First-principles data

Task: estimate the r²SCAN+rVV10 result for In5Se8 [F-43m] (no spin).
Answer: cell volume per atom 27 Å³ per atom

Task: estimate the DFT-HSE06 result for RbYSe2 [R-3m].
Answer: theoretical E_g (direct) 3.62 eV

Task: estimate the r²SCAN+rVV10 result for Cu2ZnSnTe3Se [Cm].
Answer: cell volume per atom 27 Å³ per atom

Task: estimate the DFT-HSE06 result for PtZn4Cd11Te16 [I-42m].
Answer: theoretical E_gap 0.8 eV

Task: estimate the r²SCAN+rVV10 result for BaZn2O3 [I4/mmm].
Answer: density 6.56 g cm⁻³, decomposition energy (negative if stable) 35 meV/atom and E_coh 4.39 eV per atom

Q: What does DFT-r2SCAN give for the (100) facet of Pt2Eu5 [C2/c] (remark: on (100), C next to Eu, H to Eu and Pt)?
A: The activation barrier E_a for CH4(ads) dissociation calculated with the r2SCAN functional is 0.97 eV, the dissociative adsorption barrier of gas-phase CH4 (r2SCAN) is 0.876 eV, the r²SCAN co-adsorption energy of adjacent CH4 fragments is -0.42 eV and the transition-state (TS) energy for CH4 splitting at the r2SCAN level is 0.88 eV.

Q: What does DFT-r2SCAN give for ZrSiTe [P4/nmm]?
A: The density is 5.87 g cm⁻³, the decomposition energy (negative if stable) is -37 meV/atom, the E_coh is 5.11 eV per atom and the electronic DOS g(E_F) is 0.23 per eV per atom.
In the lab, ZrSiTe (P4/nmm) shows a density of 6.309 g/cm³ (tetragonal, X-ray density from lattice parameters).

Q: What does DFT-r2SCAN give for MoTmO4 [P-1]?
A: The ΔH_f is -2.9 eV per atom.

Q: What does DFT-r2SCAN give for a neutral calcium vacancy defect (VCa) in RhCaAs2 [Pnma]?
A: The total magnetic moment difference (cell with one vacancy minus perfect cell) is 0.00 Bohr magnetons.

Task: estimate the DFT-r2SCAN result for an oxygen interstitial (O_i) in Ni3Co4 [P63/m].
Answer: binding energy of a single interstitial O atom 0.12 eV, lattice volume expansion due to a single oxygen interstitial 10.3 Å³ and change in total cell magnetisation on addition of one oxygen atom 0.69 Bohr magnetons

Q: What does r²SCAN+rVV10 give for IrYGe [Pnma]?
A: The shear modulus G is 74 GPa and the E-modulus is 191 GPa.

Task: estimate the DFT-HSE06 result for LiTaO2 [P63/mmc].
Answer: theoretical E_g (direct) 2.71 eV and theoretical band gap including spin-orbit coupling 2.47 eV

Task: estimate the DFT-r2SCAN result for the (110) facet of BiZnPt [F-43m].
Answer: specific surface energy 0.7 J m⁻²

Q: What does DFT-r2SCAN give for the (01-15) facet of In3Te2 [R-3m]?
A: The r²SCAN adsorption energy of H is 0.414 eV, the E_ads of CO (r2SCAN) is -0.07 eV and the difference in adsorption energy (H minus CO) at the r2SCAN level is 0.48 eV.

Q: What does the study of a defect (r²SCAN, against HSE06's band edges) give for a copper dopant on a gallium site (CuGa) in gallium tantalate [Pnc2]?
A: The energy of formation of the defect with the Fermi energy at the gap centre, in the growth limit that favours it is 0.61 eV.

Task: estimate the DFT-HSE06 result for Cd2GeSiP4 [I-4].
Answer: theoretical E_g (direct) 2.05 eV and theoretical band gap including spin-orbit coupling 2.04 eV

Task: estimate the DFT-r2SCAN result for Mg as a dilute alloying solute in Ti4CN3 [Pm-3m].
Answer: solution energy of Mg on the Ti site -0.84 eV, heat of solution of magnesium on the titanium sublattice at the solubility limit -0.14 eV and Mg_Ti defect relaxation volume ΔV_rel 0.5 Å³

Task: estimate the DFT-HSE06 result for KSbSe2 [P-1].
Answer: theoretical E_g (direct) 2.13 eV

Q: What does DFT-r2SCAN give for Mg4Ag3Al [Im-3m]?
A: The shear modulus G is 31 GPa and the E-modulus is 81 GPa.

Q: What does r²SCAN+rVV10 give for Ba7B4S13 [C2/c]?
A: The ΔH_f is -1.8 eV per atom.

Task: estimate the r²SCAN+rVV10 result for HgMgSe2 [I-42d] (elements: metals).
Answer: energy cost of the most favourable interchange of two atoms of different species -0.01 eV

Task: estimate the DFT-r2SCAN result for BiScO3 [C2/c].
Answer: bulk elastic modulus 98 GPa

Task: estimate the DFT-r2SCAN result for Sc2Ba2O5 [Ima2].
Answer: cell volume per atom 16 Å³ per atom

Task: estimate the DFT-r2SCAN result for the (0001) facet of Ni6MoHf [P-6m2] (remark: on the MoNi3 side of (0001), next to Mo).
Answer: activation barrier E_a for H2(ads) dissociation calculated with the r2SCAN functional 0.10 eV and transition-state (TS) energy for H2 splitting at the r2SCAN level -0.32 eV